DFT results

At the r2SCAN+U level, chromium(II) chloride in P2_1/c, No. 14 shows an electrons per atom (filled shells, Cr 3d) of 4.6, a band centre from the valence band top (filled shells, Cr 3d) of -1.66 eV, an electrons per atom (filled shells, Cl 3p) of 5.5 and a band centre from the valence band top (filled shells, Cl 3p) of -3.67 eV. According to r²SCAN, Y3AgGeS7 in P63 has a mean Bader basin volume (Ag) of 17.3 Å³, a mean Bader basin volume (Y) of 14.7 Å³, a mean Bader basin volume (Ge) of 11.7 Å³ and a mean Bader basin volume (S) of 25.4 Å³. According to r²SCAN, CePdGa3 in Cmcm, No. 63 has a density of 7.83 g/cm³. According to r2SCAN+U+rVV10, MnF2·2H2O in C2/m, No. 12 has an electron mass (along b) of 0.50 m_e, an electron mass (at 26° from [101]) of 0.52 m_e and an electron mass (at 10° from [10−1]) of 0.53 m_e.